CsPa(PO4)2 [P-3, No. 147] was studied in r2SCAN+SOC, where its spin splitting ΔEVB equals 0.00 meV, its VB spin-splitting coefficient α equals 0.00 eV Å, its conduction-band spin splitting Δc equals 0.00 meV and its conduction band spin splitting parameter αc equals 0.00 eV Å.
C6H3B3F9K3 [P-1] was studied in r2SCAN+SOC, where its spin splitting ΔEVB equals 0.00 meV, its VB spin-splitting coefficient α equals 0.00 eV Å, its conduction-band spin splitting Δc equals 0.00 meV and its conduction band spin splitting parameter αc equals 0.00 eV Å.
rhombohedral lanthanum aluminate was studied in r2SCAN+SOC, where its spin splitting ΔEVB equals 0.00 meV, its VB spin-splitting coefficient α equals 0.00 eV Å, its conduction-band spin splitting Δc equals 0.00 meV and its conduction band spin splitting parameter αc equals 0.00 eV Å.
Within r2SCAN+SOC, cobalt phosphoselenide [Pbca, No. 61] is found to have a spin splitting ΔEVB of 0.00 meV, a VB spin-splitting coefficient α of 0.00 eV Å, a conduction-band spin splitting Δc of 0.00 meV and a conduction band spin splitting parameter αc of 0.00 eV Å.
Within r2SCAN+SOC, CuScSnS3 [P21/m] is found to have a spin splitting ΔEVB of 0.00 meV, a VB spin-splitting coefficient α of 0.00 eV Å, a conduction-band spin splitting Δc of 0.00 meV and a conduction band spin splitting parameter αc of 0.00 eV Å.
Within r2SCAN+SOC, hydrogen trititanate [C2/m, No. 12] is found to have a spin splitting ΔEVB of 0.00 meV, a VB spin-splitting coefficient α of 0.00 eV Å, a conduction-band spin splitting Δc of 0.00 meV and a conduction band spin splitting parameter αc of 0.00 eV Å.
Within r2SCAN+SOC, Bi2(SeO3)2(SeO4) [C2/c, No. 15] is found to have a spin splitting ΔEVB of 0.00 meV, a VB spin-splitting coefficient α of 0.00 eV Å, a conduction-band spin splitting Δc of 0.00 meV and a conduction band spin splitting parameter αc of 0.00 eV Å.
Within r2SCAN+SOC, K2Ag2ZrS4 [C222, No. 21] is found to have a spin splitting ΔEVB of 11 meV and a conduction-band spin splitting Δc of 0.00 meV.
Rb3AlSb2 [Ibam, No. 72] was studied in r2SCAN+SOC, where its spin splitting ΔEVB equals 0.00 meV, its VB spin-splitting coefficient α equals 0.00 eV Å, its conduction-band spin splitting Δc equals 0.00 meV and its conduction band spin splitting parameter αc equals 0.00 eV Å.
Cs4GeSe4 [P42/nmc, No. 137] was studied in r2SCAN+SOC, where its spin splitting ΔEVB equals 0.00 meV, its VB spin-splitting coefficient α equals 0.00 eV Å, its conduction-band spin splitting Δc equals 0.00 meV and its conduction band spin splitting parameter αc equals 0.00 eV Å.
Ge3TeSe2 [Cmc21] was studied in r2SCAN+SOC, where its spin splitting ΔEVB equals 7 meV and its conduction-band spin splitting Δc equals 0.00 meV.
magnesium germanium nitride [I-42d, No. 122] was studied in r2SCAN+SOC, where its spin splitting ΔEVB equals 0.00 meV and its conduction-band spin splitting Δc equals 0.00 meV.
Within r2SCAN+SOC, Rb2Ti(IO3)6 [R-3, No. 148] is found to have a spin splitting ΔEVB of 0.00 meV, a VB spin-splitting coefficient α of 0.00 eV Å, a conduction-band spin splitting Δc of 0.00 meV and a conduction band spin splitting parameter αc of 0.00 eV Å.
Sr2SeO5 [I4mm] was studied in r2SCAN+SOC, where its spin splitting ΔEVB equals 0.00 meV and its conduction-band spin splitting Δc equals 0.00 meV.
(C4N2S6F4)(AsF6)2 [P-1, No. 2] was studied in r2SCAN+SOC, where its spin splitting ΔEVB equals 0.00 meV, its VB spin-splitting coefficient α equals 0.00 eV Å, its conduction-band spin splitting Δc equals 0.00 meV and its conduction band spin splitting parameter αc equals 0.00 eV Å.
Ag4SeS [I41md, No. 109] was studied in r2SCAN+SOC, where its spin splitting ΔEVB equals 0.00 meV and its conduction-band spin splitting Δc equals 0.00 meV.
Within r2SCAN+SOC, NaSr2NpO6 [P21/c, No. 14] is found to have a spin splitting ΔEVB of 0.00 meV, a VB spin-splitting coefficient α of 0.00 eV Å, a conduction-band spin splitting Δc of 0.00 meV and a conduction band spin splitting parameter αc of 0.00 eV Å.
Within r2SCAN+SOC, RbHfSe2F [P21/m, No. 11] is found to have a spin splitting ΔEVB of 0.00 meV, a VB spin-splitting coefficient α of 0.00 eV Å, a conduction-band spin splitting Δc of 0.00 meV and a conduction band spin splitting parameter αc of 0.00 eV Å.
phosphorus oxybromide [Pnma, No. 62] was studied in r2SCAN+SOC, where its spin splitting ΔEVB equals 0.00 meV, its VB spin-splitting coefficient α equals 0.00 eV Å, its conduction-band spin splitting Δc equals 0.00 meV and its conduction band spin splitting parameter αc equals 0.00 eV Å.
Within r2SCAN+SOC, BaAgNbSe4 [P21/m, No. 11] is found to have a spin splitting ΔEVB of 0.00 meV, a VB spin-splitting coefficient α of 0.00 eV Å, a conduction-band spin splitting Δc of 0.00 meV and a conduction band spin splitting parameter αc of 0.00 eV Å.
Within r2SCAN+SOC, AuSbCl6 [P-1, No. 2] is found to have a spin splitting ΔEVB of 0.00 meV, a VB spin-splitting coefficient α of 0.00 eV Å, a conduction-band spin splitting Δc of 0.00 meV and a conduction band spin splitting parameter αc of 0.00 eV Å.
Sr2SnI6 [C2/m] was studied in r2SCAN+SOC, where its spin splitting ΔEVB equals 0.00 meV, its VB spin-splitting coefficient α equals 0.00 eV Å, its conduction-band spin splitting Δc equals 0.00 meV and its conduction band spin splitting parameter αc equals 0.00 eV Å.
Within r2SCAN+SOC, C5H3Cl2HgI2N [C2/c, No. 15] is found to have a spin splitting ΔEVB of 0.00 meV, a VB spin-splitting coefficient α of 0.00 eV Å, a conduction-band spin splitting Δc of 0.00 meV and a conduction band spin splitting parameter αc of 0.00 eV Å.
Mg3Si4O10(O2) [Cc, No. 9] was studied in r2SCAN+SOC, where its spin splitting ΔEVB equals 0.00 meV and its conduction-band spin splitting Δc equals 0.00 meV.